DFT results

Within EAM (force field), PtPd in I41/amd, #141 is found to have an energy relative to the CuPt-type phase of 10.95 meV per atom.